Computed values

Compound	Case	Functional	Remark	Ionization potential [eV]
BN (boron nitride)	sheet	RPBE	-	5.73
ordered AlSe0.5S0.5	sheet, under an in-plane biaxial strain of -0.75%	PBE+D3	-	6.06
GeS	sheet	AM05	-	4.62
Sb2S3 (antimony sulfide)	sheet	WC	-	5.80
Zn2PI	sheet, in the Zn2PBr lattice	PBE+D3(BJ)	doubtful	3.77
ZrSeS	sheet	RPBE	-	5.92
ZnO	sheet, +0.75% biaxial strain in its plane	PBE+D3	-	4.25
SnPtS4	sheet, under an in-plane biaxial strain of +1.2%	GGA-PBE	-	6.06
Hf2SnS3Se3	sheet	GGA-PBE	-	5.96
MoSeTe	sheet, under an in-plane biaxial strain of +1%	HSE06@PBE	doubtful	5.59
MoSTe	sheet, under an in-plane biaxial strain of -2%	GGA-PBE	doubtful	4.48
In2SeS	sheet	PBEsol+D3(BJ)	doubtful	5.94
ordered GeS0.5Se0.5	sheet	revTPSS	-	4.75
ZnAl2S4 (zinc thioaluminate)	sheet	SCAN	-	5.29
CdCl2 (cadmium chloride)	sheet	GGA-PBEsol	-	7.95
ordered TiS1.5Se0.5	sheet, uniaxial strain of +2% parallel to the shortest primitive vector	GGA-PBE	doubtful	6.54
GePH6F	sheet	TPSS	doubtful	7.08
PtAsF	sheet, +0.75% in-plane uniaxial strain perpendicular to the shortest lattice vector	LDA	doubtful	6.37
Ga4Te2SeS	sheet	HSE	doubtful: differences from other cells or methods may come from unequal k-meshes, smearings or other settings	5.93
GeSb2SeTe3	sheet, uniaxial strain of -0.5% parallel to the shortest primitive vector	GGA-PBE	doubtful: the k-points may have missed a band edge, or a crossing of bands	4.91
SnSSe	sheet, under an in-plane biaxial strain of +1.6%	GGA-PBE	doubtful	6.76
SnPbSSe	sheet	LDA	doubtful	4.83
InSe (indium monoselenide)	sheet	GGA-PBE	-	5.95
PbSnO2	sheet, uniaxial strain of +2% in the sheet plane, transverse to the shortest primitive vector, no Poisson relaxation	MS2	-	4.77